## antimony incorporated on the silicon site surrounded by 1 Ti, 3 Ge and 1 Si (plane 2, site 3) in sample 4 of Si0.5Ge0.5 contacted with amorphous Ti0.33(Si,Ge)0.67
HSE06 + SOC results
segregation energy from the bulk: -0.39 eV
shift of the electron barrier: -0.258 eV

## Se in a void of the film (site 1, with 1 Ti, 4 Ge and 4 Si as neighbours) at a contact of amorphous Ti0.50(Si,Ge)0.50 on Si0.5Ge0.5, sample 3
r2SCAN (our DFT code, on VASP's structure) results
segregation energy from the bulk: -1.59 eV
shift of the electron barrier: 0.047 eV

## Sn-on-Si substitution with 6 Ti and 2 Si neighbours in the film of the a-Ti0.50Si0.50-on-Si contact (site 1, sample 11)
r2SCAN (our DFT code, unrelaxed, k points: 4, spin orbit: False) results
segregation energy from the bulk: 0.56 eV
shift of the electron barrier: 0.004 eV

## In-on-Si substitution with 4 Ti and 3 Si neighbours in the film of the a-Ti0.50Si0.50-on-Si contact (site 1, sample 3)
r2SCAN (VASP, relaxed, cutoff ev: 420, datasets: semicore, spin orbit: False) results
segregation energy from the bulk: -0.63 eV
shift of the electron barrier: 0.066 eV
volume added by the dopant: 7.02 Å³

## silicon contacted by amorphous Ti0.50Si0.50 (sample 14) with P in place of Si at site 4 of plane 4 (4 neighboring Si atoms)
HSE06 (VASP, unrelaxed, k points: 2) results
segregation energy from the bulk: -0.27 eV
shift of the electron barrier: -0.610 eV

## silicon contacted by amorphous Ni0.50Si0.50 (sample 1) with Sb in place of Si at site 1 of plane 4 (4 neighboring Si atoms)
r2SCAN (VASP, relaxed, k points: 4, spin orbit: False) results
segregation energy from the bulk: -0.29 eV
shift of the electron barrier: -0.708 eV
volume added by the dopant: 7.07 Å³

## sulfur replacing silicon at site 1 (surrounded by 1 Ge and 3 Si) in atomic layer 4 of sample 4 of an amorphous Ti0.33(Si,Ge)0.67 contact on Si0.5Ge0.5
HSE06 + SOC results
segregation energy from the bulk: -0.52 eV
shift of the electron barrier: -0.477 eV

## aluminum impurity occupying germanium site 4 in plane 4, surrounded by 2 Ge and 2 Si, at an amorphous Ti0.62(Si,Ge)0.38 contact on Si0.5Ge0.5 (sample 2)
r2SCAN (our DFT code, on VASP's structure) results
segregation energy from the bulk: -0.28 eV
shift of the electron barrier: 0.532 eV

## As-for-Si substitution in layer 1 of a-Ti0.50Si0.50/Si interface sample 7 (site 3, NN: 4 Ti + 2 Si)
HSE06 + SOC results
segregation energy from the bulk: -1.29 eV
shift of the electron barrier: -0.038 eV

## silicon contacted by amorphous Co0.50Si0.50 (sample 4) with Sb in place of Si at site 1 of plane 2 (4 neighboring Si atoms)
HSE06 + SOC results
segregation energy from the bulk: -0.73 eV
shift of the electron barrier: -0.190 eV

## silicon contacted by amorphous Ni0.50Si0.50 (sample 2) with Sn in place of Si at site 3 of plane 3 (4 neighboring Si atoms)
HSE06 + SOC results
segregation energy from the bulk: 0 eV
shift of the electron barrier: -0.004 eV

## interstitial Sb in the amorphous film of an a-Ti0.50Si0.50/Si contact (site 2, 3 Ti and 6 Si neighbors, wide sample 7)
HSE06 + SOC results
segregation energy from the bulk: -0.62 eV
shift of the electron barrier: 0.055 eV

## B substituting for Ge in the amorphous layer at the Ti0.50(Si,Ge)0.50/Si0.5Ge0.5 interface (site 3, coordinated by 4 Ti and 3 Si, wide sample 3)
r2SCAN (VASP, relaxed) results
segregation energy from the bulk: -0.94 eV
shift of the electron barrier: -0.041 eV
volume added by the dopant: -16.8 Å³

## wide sample 9 of the contact of amorphous Ti0.50(Si,Ge)0.50 on Si0.5Ge0.5 with Ge replaced by C at plane 2, site 5 (3 Ge and 1 Si neighbours)
r2SCAN (VASP, relaxed, k points: 3) results
segregation energy from the bulk: 0.32 eV
shift of the electron barrier: 0.011 eV
volume added by the dopant: -15.2 Å³

## indium interstitial at site 3 (2 Ti and 8 Ge neighbours) in an amorphous Ti0.50Ge0.50 contact layer on germanium (sample 2)
HSE06 + SOC results
segregation energy from the bulk: -0.18 eV
shift of the electron barrier: -0.067 eV

## Ga_Si at the a-Ti0.50Si0.50/Si interface (wide sample 9, layer 1, site 5, nearest neighbors: 2 Ti, 3 Si)
r2SCAN (VASP, unrelaxed, k points: 3) results
segregation energy from the bulk: -1.06 eV
shift of the electron barrier: 0.062 eV

## B for Si in plane 3 (site 2, with 4 Si as neighbours) at a contact of amorphous Ni0.50Si0.50 on Si, sample 3
HSE06 + SOC results
segregation energy from the bulk: -0.3 eV
shift of the electron barrier: 0.524 eV

## wide sample 9 of the Si/amorphous Ti0.50Si0.50 junction with Si replaced by S at site 1 of the film (coordination shell of 2 Ti and 2 Si)
HSE06 + SOC results
segregation energy from the bulk: -2.34 eV
shift of the electron barrier: -0.127 eV

## B-for-Si substitution in layer 2 of a-Ti0.50Si0.50/Si interface sample 16 (site 2, NN: 1 Ti + 3 Si)
r2SCAN (VASP, relaxed) results
segregation energy from the bulk: -0.39 eV
shift of the electron barrier: 0.093 eV
volume added by the dopant: -12.9 Å³

## As for Ge in the film (site 3, with 1 Ti and 3 Ge as neighbours) at a contact of amorphous Ti0.50(Si,Ge)0.50 on Si0.5Ge0.5, sample 11
HSE06 + SOC results
segregation energy from the bulk: -1.34 eV
shift of the electron barrier: -0.052 eV

## Al-on-Si substitution with 2 Mo and 2 Si neighbours in the film of the a-Mo0.33Si0.67-on-Si contact (site 1, sample 3)
HSE06 + SOC results
segregation energy from the bulk: -1.67 eV
shift of the electron barrier: -0.102 eV

## Ga for Si in plane 3 (site 1, with 2 Ge and 2 Si as neighbours) at a contact of amorphous Ti0.62(Si,Ge)0.38 on Si0.5Ge0.5, sample 1
HSE06 + SOC results
segregation energy from the bulk: -0.4 eV
shift of the electron barrier: 0.446 eV

## Al-for-Si substitution in layer 1 of a-Ti0.33Si0.67/Si interface sample 4 (site 3, NN: 1 Ti + 3 Si)
r2SCAN (our DFT code, on VASP's structure) results
segregation energy from the bulk: -1.12 eV
shift of the electron barrier: 0.180 eV

## phosphorus incorporated on the silicon site surrounded by 1 Ti, 2 Ge and 2 Si (plane 2, site 3) in sample 2 of Si0.5Ge0.5 contacted with amorphous Ti0.62(Si,Ge)0.38
r2SCAN (VASP, relaxed, k points: 4) results
segregation energy from the bulk: -0.61 eV
shift of the electron barrier: -0.180 eV
volume added by the dopant: 6.74 Å³